Computed values

According to r²SCAN+D4, YPtCl$_7$ (R3) has a computed difference between the minimum direct gap and the fundamental band gap of the freestanding monolayer of 0.00 eV, an ionisation energy of a free-standing layer of 7.88 eV, a vacuum level offset ΔE$_{vac}$ between the two sides of an isolated layer of 1.15 eV, a computed ΔE$_g$ (free-standing 1L − bulk) of -0.04 eV and a total magnetic moment per area of an isolated single layer of 0 μB per nm².
According to rev-vdW-DF2, AlOBr (Pca21) has a computed difference between the minimum direct gap and the fundamental band gap of the freestanding monolayer of 0.02 eV, an ionisation energy of a free-standing layer of 7.01 eV, a vacuum level offset ΔE$_{vac}$ between the two sides of an isolated layer of 0.00 eV, a computed ΔE$_g$ (free-standing 1L − bulk) of 0.29 eV and a total magnetic moment per area of an isolated single layer of 0 μB per nm².
At the r²SCAN+rVV10 level, CuPtTe$_2$Cl (P3m1) shows a computed difference between the minimum direct gap and the fundamental band gap of the freestanding monolayer of 0.36 eV, an ionisation energy of a free-standing layer of 5.21 eV, a vacuum level offset ΔE$_{vac}$ between the two sides of an isolated layer of 1.04 eV, a computed ΔE$_g$ (free-standing 1L − bulk) of 0.06 eV and a total magnetic moment per area of an isolated single layer of 0 μB per nm².
At the r²SCAN+rVV10 level, YOCl (R-3m) shows a computed difference between the minimum direct gap and the fundamental band gap of the freestanding monolayer of 0.34 eV, an ionisation energy of a free-standing layer of 8.32 eV, a vacuum level offset ΔE$_{vac}$ between the two sides of an isolated layer of 0.00 eV, a computed ΔE$_g$ (free-standing 1L − bulk) of 0.11 eV and a total magnetic moment per area of an isolated single layer of 0 μB per nm².
According to PBE, Hg$_2$GeSe$_4$ (I-42m) has a computed difference between the minimum direct gap and the fundamental band gap of the freestanding monolayer of 0.26 eV, an ionisation energy of a free-standing layer of 5.91 eV, a vacuum level offset ΔE$_{vac}$ between the two sides of an isolated layer of 0.00 eV, a computed ΔE$_g$ (free-standing 1L − bulk) of 0.48 eV and a total magnetic moment per area of an isolated single layer of 0 μB per nm².
At the r²SCAN+rVV10 level, ReTcTe$_4$ (P-1) shows a computed difference between the minimum direct gap and the fundamental band gap of the freestanding monolayer of 0.16 eV, an ionisation energy of a free-standing layer of 4.92 eV, a vacuum level offset ΔE$_{vac}$ between the two sides of an isolated layer of 0.00 eV, a computed ΔE$_g$ (free-standing 1L − bulk) of 0.60 eV and a total magnetic moment per area of an isolated single layer of 0 μB per nm².
At the r²SCAN+D4 level, Bi$_3$Al$_2$Te$_3$I$_2$Br$_7$ (Cm) shows a computed difference between the minimum direct gap and the fundamental band gap of the freestanding monolayer of 0.24 eV, an ionisation energy of a free-standing layer of 6.16 eV, a vacuum level offset ΔE$_{vac}$ between the two sides of an isolated layer of 3.03 eV, a computed ΔE$_g$ (free-standing 1L − bulk) of -1.01 eV and a total magnetic moment per area of an isolated single layer of 0 μB per nm².
According to r²SCAN+rVV10, HfGeTe$_4$ (Cmc2$_1$) has a computed difference between the minimum direct gap and the fundamental band gap of the freestanding monolayer of 0.00 eV, an ionisation energy of a free-standing layer of 4.93 eV, a vacuum level offset ΔE$_{vac}$ between the two sides of an isolated layer of 0.00 eV, a computed ΔE$_g$ (free-standing 1L − bulk) of 0.52 eV and a total magnetic moment per area of an isolated single layer of 0 μB per nm².
According to r²SCAN+rVV10, AgP3Se6 (R3) has a computed difference between the minimum direct gap and the fundamental band gap of the freestanding monolayer of 0.11 eV, an ionisation energy of a free-standing layer of 5.62 eV, a vacuum level offset ΔE$_{vac}$ between the two sides of an isolated layer of 0.00 eV, a computed ΔE$_g$ (free-standing 1L − bulk) of 0.35 eV and a total magnetic moment per area of an isolated single layer of 0 μB per nm².